{"compound": "sodium antimony disulfide", "space_group": "C2/m", "system": "(001) biaxial strain, ε = -1.5%", "method": "PET-OMAD-S (machine-learned potential)", "energy relative to the unstrained cell [meV/atom]": 3.224, "mean in-plane stress, positive in tension [GPa]": -1.548}
{"compound": "Si2CGe", "space_group": "Cmm2", "method": "r2SCAN", "lattice constant a [Å]": 6.996, "lattice constant b [Å]": 14.05, "lattice constant c [Å]": 4.899, "density [g/cm³]": 3.886, "mean distance to the nearest neighbour [Å]": 2.059, "shortest distance from C to its first shell of neighbours [Å]": 1.931}
{"compound": "Co-Ni-Ga compound Co2NiGa", "space_group": "P4/mmm", "system": "with the lattice vectors of Pt2NiGa", "method": "PET-OMat-S (machine-learned potential)", "elastic constant C11 [GPa]": 74.22, "elastic constant C12 [GPa]": 36.95, "elastic constant C13 [GPa]": 69.45, "elastic constant C33 [GPa]": 65.57, "elastic constant C44 [GPa]": 49.72}
{"compound": "Ag3AlGa2S6 (silver aluminum gallium sulfide)", "space_group": "P31m", "system": "ordered P31m structure with 67% unlike-atom pairs", "method": "HSE06", "volume [Å³ per atom]": 19}
{"compound": "Sr-Zn-In compound SrZnIn", "space_group": "C2/m", "method": "PBEsol", "density [g/cm³]": 5.775, "mean distance to the nearest neighbour [Å]": 2.915, "lattice constant a [Å]": 11.23, "lattice constant b [Å]": 4.765, "lattice constant c [Å]": 7.793, "β of the conventional cell [°]": 132.4}
{"compound": "Mg2MoN3 (magnesium molybdenum nitride)", "space_group": "C2/c", "method": "SOGGA", "volume [Å³ per atom]": 12}
{"compound": "CrFe2AuN (chromium iron gold nitride)", "space_group": "P4/mmm", "method": "mBEEF", "remark": "doubtful", "energy of formation [eV per atom]": -0.1}
{"compound": "Ti2CrCoPt2Al2", "space_group": "Pmmm", "system": "uniaxial strain ∥ [100]: +0.75%", "method": "PBEsol", "net moment [μB per atom]": 0.1}